Calculated properties

## a 3-atom Fe cluster on α-cristobalite SiO2(101) with 4.9 single silanols per nm², unreacted with the surface
DFT-PBEsol results
remark: the same calculation in r2SCAN+rVV10 missed its lab check; may include a change of the surface itself; rests on an intact structure that is metastable against reacting with the surface
heaped or upright form energy, taken relative to the flat-lying form: -0.05 eV

## AlCl adsorbed on the mixed aluminum/cobalt-terminated (110) face of CoAl already covered with 5.5 phosphorus atoms per square nanometer, lateral cell area: 0.91 nm²
rev-vdW-DF2 results
net Bader charge of the adsorbate: 0.91 e
change in work function due to adsorption: 0.30 eV
largest harmonic frequency of the adsorbed species: 554 1/cm

## amorphous gallium-zinc oxide (1:2 Ga:Zn), O atom (bonded to 1 Ga and 3 Zn; 3.00 Å from the defect) at interstitial H (charge -1; as a hydroxyl; nearest metals Zn at 2.4 Å, Zn at 2.4 Å, Ga at 2.5 Å, Zn at 2.9 Å and Zn at 3.1 Å)
HSE06 on r2SCAN geometries results
remark: such values missed their lab check; a learned potential made the glass; metals trap two of the electrons, and in HSE06 such forms are almost never as stable as charge +1; includes a lasting rearrangement of the glass
nuclear quadrupole coupling constant C_Q of ¹⁷O: 3.39 MHz

## gaseous Y(OH)(OEt)2, name: diethoxo(hydroxo)yttrium
ωB97M-V//ωB97X-D3(BJ) results
remark: not checked against measurements
vertical ionization energy: 9.39 eV
AIE: 8.59 eV
E(neutral) − E(anion) with both at the neutral equilibrium geometry: 0.07 eV
AEA: 0.31 eV
vertical detachment energy (VDE) of the anion: 0.51 eV

## the reaction Co(CO)3(NO)(g) + 2 SiH3N(CH3)2(g) → CoSi2(s) + HN(CH3)2(g) + HCN(g) + 4 CO(g) + 7/2 H2(g) + NH3(g)
rev-vdW-DF2 results
remark: this method missed its lab check, putting depositions too far uphill
ΔEel for the reaction: 2.47 eV
reaction free energy at 200 °C with each gas at 1 bar: -2.69 eV
reaction free energy at 300 °C with each gas at 1 bar: -3.65 eV
reaction free energy at 400 °C with each gas at 1 bar: -4.61 eV

## OH adsorbed on bare NiO(100), coverage 0.73 per nm², intact
RPBE-D3//r2SCAN+rVV10 results
remark: not checked against measurements; the gap nearly closes, so it's sensitive to the cell and method; no Hubbard U
adsorption energy E_ads (negative = exothermic): -2.23 eV

## interstitial O near the SiO2/4H-SiC interfaces on both polar faces, 0.3 Å deep on the 4H-SiC side of interface 1, Si-face 4H-SiC(0001)/SiO2, 1 C + 1 Si bonds at q = 0, 2 Si bonds at q = -2
DFT (r2SCAN) results
remark: one site in one model; its rebonding leaves an atom further out short of a bond; the defect moves or rebonds away from this site; its depth differs with its charge; the same calculation in HSE06 missed its lab check
effective correlation energy U for defect charge q = -1: -1.60 eV

## Si–N bond scission by N(CH3)4⁺/OH⁻ in water for the Si(NHSiH3)(OH)2-NHSiH3 cluster model of silicon nitride, associative reaction path, 1 M etchant as a preformed complex, 3 added explicit waters
r2SCAN-D4/SMD//B3LYP-D4 results
remark: this method missed its lab check
free energy of the pre-reaction complex with respect to the isolated reactants at 25 °C: -21.4 kJ/mol
Gibbs free energy change at 25 °C from the separated reactants to transition state 1 (Si-O bond-forming step): 35.0 kJ/mol
Gibbs free energy of the first intermediate (adduct) relative to the separated reactants at 25 °C: 11.2 kJ/mol
Gibbs free energy of the second transition state (H transfer) relative to the separated reactants at 25 °C: 32.6 kJ/mol
second-intermediate free energy referenced to the free reactants (adduct, 25 °C): 28.8 kJ/mol
ΔGPC relative to isolated reactants (T = 25 °C): -43.3 kJ/mol

## Nb adatom on Pd(111)
transition-state theory on RPBE with PBEsol's prefactor results
remark: the same calculation in r2SCAN+rVV10 missed its lab check on barriers; the program warned about an electronic state; the slab's magnetism may be an artefact; only a scale, as the barrier is under 3 kT
hopping rate per path in the easiest direction at 25 °C: 2.9e+11 s⁻¹
hopping rate per path in the easiest direction at 100 °C: 4.8e+11 s⁻¹
hopping rate per path in the easiest direction at 250 °C: 8.8e+11 s⁻¹
hopping rate per path in the easiest direction at 400 °C: 1.2e+12 s⁻¹

## wet-chemical Ge-Si bond oxidation in SiGe (GeH2(SiH3)-SiH3 cluster) by aqueous H2O2 containing HCl, 3 more explicit waters, c(etchant) = 1 mol/L, etchant preassembled, oxidation in one step
LC-ωPBE-D3(BJ)/SMD//B3LYP-D4 results
remark: this method missed its lab check; the change with temperature is unreliable; ωB97M-V's barriers for Ge and SiGe are far above those from measured etch rates
log10 of the per-bond transition state theory rate in s⁻¹ at 80 °C with 1 M preformed etchant complex: -10.5

## amorphous-phase As2Se3, reaction As-As + H2 → As-H + H-As of one molecule with one As-As bond, typical-bond average, N = 2
PBE0-D3(BJ) on r2SCAN+rVV10 geometries results
remark: the same calculation in r2SCAN+rVV10 missed its lab check on reaction energies; a learned potential made the glass; many such bonds gave no path
energy of reaction from the separated gas molecule and glass, negative when energetically favored: 0.32 eV

## AlH2(acac) adsorbed on Al-terminated Ni2Al3(10-11), acac: acetylacetonate
detailed balance with unit sticking on RPBE//rev-vdW-DF2 results
remark: the same calculation in rev-vdW-DF2 missed its lab check on binding energies; a bond is so stretched that an adsorbate may be little more than its pieces
log₁₀ of the desorption rate coefficient in s⁻¹ at 200 °C: 4.1
log₁₀ of the desorption rate coefficient in s⁻¹ at 300 °C: 6.8
log₁₀ of the desorption rate coefficient in s⁻¹ at 400 °C: 8.8

## non-crystalline Al2O3 on the (-201) plane of beta-phase Ga2O3, Al atom (bonded to 4 O at 1.80 to 1.88 Å; 1.9 Å from the defect's centre; 4.1 Å into the amorphous Al2O3 from the interface) at an O vacancy (charge +1; spin moment 1 μB; 4.4 Å into the amorphous Al2O3 from the interface) in a stack
PBEsol ΔSCF on HSE06 geometries results
remark: atoms' shifts narrowly missed their lab check; one small model of the interface; the glass has partly ordered; the mean of any spin-split line; the frozen core made Al's shifts 12% off in test molecules
Al 2p binding energy shift relative to the average inside the defect-free amorphous Al2O3: 0.10 eV

## IrSi in Pnma, V migration by the vacancy mechanism, on Ir's site, paired with a vacancy of Ir, axes b < a < c
DFT (r2SCAN) results
remark: not checked against measurements; an upper bound; activation energies built on it missed their lab check
barrier to migration parallel to the (011) plane: 3.20 eV
Em (3D), upper bound: 3.24 eV
highest transition-state energy among the impurity hops, referenced to the ground-state impurity–vacancy complex: 3.03 eV

## GaAs, substitutional rhodium impurity at the gallium site, lowest-energy configuration for each charge state
hybrid DFT (HSE06) results
remark: the spin is unsure
hydrostatic strain-induced shift in formation energy for charge state q = 0 at ΔV/V = -1.5%: -20 meV
hydrostatic strain-induced shift in formation energy for charge state q = 0 at ΔV/V = +1.5%: 20 meV
change in defect formation energy at -2% biaxial strain in the (001) plane, most favorable orientation, charge state 0: -112 meV
change in defect formation energy at +2% biaxial strain in the (001) plane, most favorable orientation, charge state 0: -101 meV
ΔE_form (-1% strain, uniaxial stress ∥ [110], q = 0, most stable orientation): -47 meV
ΔE_form (+1% strain, uniaxial stress ∥ [110], q = 0, most stable orientation): -25 meV

## clean ZnO(10-10) surface (wurtzite, B4), reaction AlMe3 → AlMe2* + Me* (dissociative adsorption), lateral cell area of 1.34 nm²
r2SCAN+rVV10 results
Bader atomic charge Q(Zn) of the reacting atom in the transition-state structure: 1.00 e
Bader atomic charge Q(O) of the reacting atom in the transition-state structure: -1.31 e
Bader atomic charge Q(Al) of the reacting atom in the transition-state structure: 2.41 e
Bader atomic charge Q(C) of the reacting atom in the transition-state structure: -0.34 e

## diamond (C), substitutional nitrogen impurity complexed with a substitutional tin impurity, charge 0, spin 1/2, about Cs symmetry, nucleus: N with 2 C at 1.41 Å and 1 Sn at 1.85 Å, part of the defect, 2.01 Å from the atom with the most spin
r2SCAN on HSE06 geometries results
¹⁴N quadrupole coupling constant e²qQ/h: 4.09 MHz
spin density integrated over the atom's Voronoi cell: 0.185 electrons

## sphalerite (ZnS), interstitial chromium
DFT (r2SCAN) results
remark: a lower state may be missing
on-site magnetic moment of Cr in the +1 charge state, integrated over the PAW sphere: 3.62 μ_B
on-site magnetic moment of Cr in the 0 charge state, integrated over the PAW sphere: 3.27 μ_B

## hydroxylated hexagonal La2O3(0001), with 10.0 OH per nm², O atom (in CHO2; bonded to C; accepting an H bond from O) of reacted HCOOH (split into CHO2 (on La) and H (on O)), coverage 0.83 per nm²
HSE06 ΔSCF on r2SCAN+rVV10 geometries results
remark: its lab check passed, but had no case like this; one of several forms of this termination; the surface is metastable, as it has a lower form; other products may be lower; a little less sure, as it converged slowly
O 1s BE (vs. E_vac of the adsorbate-free surface, one-point calibration to experiment): 535.08 eV

## gaseous ZrCl3(OtBu), name: (tert-butoxo)trichlorozirconium
G0W0@ωB97X-D3(BJ)//ωB97X-D3(BJ) results
remark: not checked against measurements
ionization energy of occupied level 13, counted from the highest, degenerate levels grouped: 16.6 eV
ionization energy of occupied level 14, counted from the highest, degenerate levels grouped: 19.1 eV
ionization energy of occupied level 15, counted from the highest, degenerate levels grouped: 23.1 eV
ionization energy of occupied level 16, counted from the highest, degenerate levels grouped: 24.2 eV
ionization energy of occupied level 17, counted from the highest, degenerate levels grouped: 24.8 eV
ionization energy of occupied level 18, counted from the highest, degenerate levels grouped: 24.9 eV

## pristine cobalt (0001) substrate, surface Co atom (bonded to 9 Co, and to Cl of the adsorbate; level with the adsorbate-free surface's top heavy atom; one of 8 alike) beside reacted InCl3 (split into In (on Co) and 3 × Cl (on Co)), surface coverage 1.19 nm⁻²
r2SCAN ΔSCF on r2SCAN+rVV10 geometries results
remark: its lab check passed, but had no case like this; its calibration, in a metal, may not carry over; other products may be lower; about the mean of a spin-split line
binding energy of the Co 2p3/2 photoemission line (zero at the Fermi level, calibrated using one measured line): 778.29 eV

## gas-phase ligand-exchange reaction CuI + SiH2Cl2 → CuH + SiHCl2I
r2SCAN-D4//ωB97X-D3(BJ) results
remark: not checked against measurements
molar reaction enthalpy ΔrH at T = 298 K: 77.0 kJ/mol

## amorphous HfO2 with 6.7 F per nm², surface Hf atom (bonded to 3 O and 3 F, and to N of the adsorbate; 2.6 Å below the adsorbate-free surface's top heavy atom) beside intact adsorbed HfCp(NMe2)3, coverage 0.84 per nm²
HSE06 ΔSCF on r2SCAN+rVV10 geometries results
remark: its lab check passed, but had no case like this; one small patch, and a learned potential made the glass; the surface is metastable, as it has a lower form; its calibration, in a metal, may not carry over; less sure for a transition metal in a compound
Hf 4f7/2 BE (vs. E_vac of the adsorbate-free surface, one-point calibration to experiment): 22.60 eV

## ZrN in Fm-3m, relaxed [111] tensile loading at a fixed hydrostatic pressure of 4 GPa, with the pressurized crystal as the stress and strain reference
DFT (r2SCAN) results
Zr-N bond length (most elongated bond of this type) under a tensile strain of 12.5%: 2.338 Å
Zr-N bond length (most elongated bond of this type) under a tensile strain of 15%: 2.353 Å
Zr-N bond length (most elongated bond of this type) under a tensile strain of 17.5%: 2.370 Å
Zr-N bond length (most elongated bond of this type) under a tensile strain of 20%: 2.388 Å